Sn on Hf's site next to Ta on Hf's site in monoclinic HfO2 in P21/c (charge 0, spin 1/2, about C1 symmetry) was studied in PBEsol on HSE06 geometries (remark: this charge is never the stable one), where its spin population summed over all Hf atoms equals 0.09 electrons, its spin population summed over all O atoms equals 0.49 electrons, its spin population summed over all Sn atoms equals 0.32 electrons and its spin population summed over all Ta atoms equals 0.10 electrons. The O_N–Mg_B pair in h-boron nitride (at the measured lattice, charge +1, spin 1/2, about Cs symmetry, nucleus: B with 3 N at 1.44 to 1.45 Å, 3.76 Å from the atom with the most spin, mean of 2 alike) was studied in HSE (remark: in a test radical the isotropic part was over 25% off the all-electron value), where its smallest-magnitude ¹¹B A-tensor principal component equals 2.59 MHz, its intermediate-magnitude principal value of A(¹¹B) equals 2.86 MHz, its largest-magnitude principal value of A(¹¹B) equals 5.17 MHz and its core spin-polarisation contribution to the ¹¹B Fermi contact term equals -0.26 MHz. [Ru(C2H3O2)2(H2O)4](aq) (octahedral, singlet, ligand bound by 2 carboxyl O; ligand, in any protonation state: acetate) was studied in B3LYP-D4/C-PCM with no outer waters, where its Ru–O(carboxyl) distance equals 2.091 Å, its shortest Ru–OH2 bond length equals 2.138 Å and its largest Ru–Ow bond distance equals 2.167 Å. CH3OH* → CH3O* + H* on Mo(321) precovered with 9.0 CO/nm² (A = 1.11 nm²) was studied in harmonic transition-state theory on r2SCAN+rVV10//rev-vdW-DF2 (remark: the same calculation in rev-vdW-DF2 missed its lab check on clean surfaces' barriers; the layer has a lower arrangement that the search missed; the layer rearranges into a higher form than its reference, and a lower one may exist; the search may have missed a lower arrangement of the layer; any barrier to entering the layer is left out), where its decadic logarithm of the reactive sticking coefficient at 300 °C in the absence of blocking by the layer equals -0.1. SrZrO3 (perovskite, 8 f.u. cell, 6 Sn in place of Zr) (single quasirandom supercell with P21/m symmetry at zero stress) was studied in r2SCAN+rVV10 (remark: not checked against measurements), where its ECoN(Sn) equals 6, its maximum atomic displacement of Sn relative to its ideal position equals 0.00 Å, its average Zr bond length equals 2.082 Å, its smallest nearest-neighbor distance around Zr equals 2.071 Å, its ECoN(Zr) equals 6 and its maximum atomic displacement of Zr relative to its ideal position equals 0.00 Å. Within HSE, the V_Ge–Sn_Ge pair in diamond-cubic germanium in Fd-3m, no. 227 (ground-state configuration in each charge state) is found to have a defect level E(-1/-2) − Ev, hydrostatic strain with ΔV/V₀ = -1.5% of 0.309 eV, a defect level E(-1/-2) − Ev, hydrostatic strain with ΔV/V₀ = +1.5% of 0.299 eV, an Ev-referenced -1/-2 charge-state transition energy at -2% biaxial strain in the (001) plane, most favourable orientation of 0.275 eV, an Ev-referenced -1/-2 charge-state transition energy at +2% biaxial strain in the (001) plane, most favourable orientation of 0.154 eV, an ε(-1/-2) − E_VBM for the lowest-energy orientation under [110] uniaxial stress at -1% strain of 0.231 eV and an ε(-1/-2) − E_VBM for the lowest-energy orientation under [110] uniaxial stress at +1% strain of 0.274 eV. Within r²SCAN, interstitial He at the core of the basal 30° Shockley partial dislocation with Si core atoms in silicon carbide (SiC) in P63mc, no. 186 (4H polytype, Burgers vector 1/3⟨1-100⟩, line along ⟨11-20⟩, glide plane (0001), core structure: glide set, with its core atoms paired along the line, one defect per 12.3 Å of line) (remark: this method missed its lab check in Si) is found to have an Eb to the dislocation (q = 0, Eb > 0 attractive) of 0.63 eV. Be_Ga in ordered Ga0.875Al0.125As in F-43m, no. 216 (ordered compound, not a random alloy, Wyckoff site 4a, 4 × As at d_avg = 2.46 Å, Δμi = 0 for every element i (relative to the pure element)) was studied in HSE (remark: not checked against measurements), where its formation energy with the Fermi level at midgap equals 0.35 eV, its most stable charge state with the Fermi level at midgap equals -1 e and its defect formation energy ΔHD,q (q = -1, EF = EV) equals 1.09 eV. In on Zn's site next to Li on Zn's site in zinc-blende ZnSe in F-43m (charge 0, Cs symmetry, local vibrational mode: the highest of 3) was studied in r²SCAN, where its KE(defect Li)/KE(mode) equals 0.94, its fraction of the mode's kinetic energy on a Se atom 2.45 Å from the defect's Li atom equals 0.03 and its displacement angle θ relative to ⟨111⟩ (defect Li) equals 25 degrees. missing O atom with S added, near the boundary of amorphous SiO2 on amorphous InGaZnO4 (at a depth of 5.6 Å in amorphous SiO2 from interface 1) was studied in HSE (remark: one site in one model; a lower state of another sort isn't counted; not checked against measurements), where its ΔEr of passivation with orthorhombic S8 as source (ΔEr < 0 exothermic), EF = midgap of a-InGaZnO4 equals 1.47 eV and its passivation reaction energy (negative if exothermic) from H2S, releasing H2, Fermi level at mid-gap of amorphous InGaZnO4 equals 1.90 eV. an intermediate of the gas-phase ligand exchange Ni(acac)2 + SiCl4 → Ni(acac)Cl + SiCl3OC(CH3)(CHC(CH3)(O)) (triplet, with both the old and the new bonds; acac: acetylacetonate) was studied in ωB97X-D3(BJ), where its d(Ni–Cl) of the additional bond between the reactants equals 2.35 Å, its Ni-Cl Mayer bond order (extra bond between the reactants) equals 0.52, its Hirshfeld partial charge summed over the first reactant's atoms equals 0.33 e and its summed atomic spin populations Σρ_spin of the reactant 1 fragment equals 1.88. Within HSE, F on O's site next to N on O's site in HfSiO4 in I41/amd (charge +1, spin 1/2, about Cs symmetry, nucleus: O with 1 Si at 1.63 Å and 2 Hf at 2.10 to 2.32 Å, 2.96 Å from the atom with the most spin, mean of 2 alike) is found to have a principal component of A(¹⁷O) with the smallest absolute value of -1.78 MHz, a principal component of A(¹⁷O) with the second-largest magnitude of -1.87 MHz, a ¹⁷O principal hyperfine coupling constant (largest in magnitude) of -8.27 MHz and a core correction A1c to the ¹⁷O Fermi-contact hyperfine coupling of 1.55 MHz. Within optB88-vdW on rev-vdW-DF2 geometries, an ordered monolayer of the carboxylic acid C9H18O2 (R-COOH → RCOO* + ½ H2, R = octyl) on bare TiC(100) (4.29 molecules per nm², 2 per cell) (remark: not checked against measurements) is found to have a grafting energy per molecule from the vapour onto the ungrafted surface (favourable when negative) of -2.07 eV. An O atom (bonded to 3 Ga and 1 Zn at 1.86 to 2.26 Å) in amorphous In-Ga-Zn oxide (In:Ga:Zn = 1:4:1) (defect-free, quenched sample 3) was studied in r²SCAN (remark: such values missed their lab check; a learned potential made the glass), where its NQCC C_Q for ¹⁷O equals 3.40 MHz and its quadrupolar asymmetry equals 0.52. Within r2SCAN-D4//ωB97X-D3(BJ), the gas-phase silylation reaction ZrF4 + SiHCl3 → Zr(SiCl3)F3 + HF (remark: not checked against measurements; DFT didn't confirm the whole path) is found to have a singlet TS enthalpy at 298 K with respect to the isolated reactants (step 1 of 2) of 156.4 kJ mol⁻¹. an antiparallel bilayer of GaSe-type AlS on HfS2 in AbC BaaB stacking (sites lettered from the bottom, anions in capitals, strained to a common lattice) was studied in rev-vdW-DF2 with spin-orbit coupling (remark: not checked against measurements), where its valence band edge vs. the vacuum level above the top surface (at 0.30 of the way along Γ→K) equals -6.303 eV, its layer-projected weight of the valence band maximum (VBM) on layer 1 from the bottom equals 14 %, its layer-projected weight of the valence band maximum (VBM) on layer 2 from the bottom equals 86 %, its conduction band minimum at M relative to the top vacuum level equals -5.380 eV, its proportion of the conduction-band-edge state localised in layer 1 from the bottom equals 100 % and its proportion of the conduction-band-edge state localised in layer 2 from the bottom equals 0.00 %.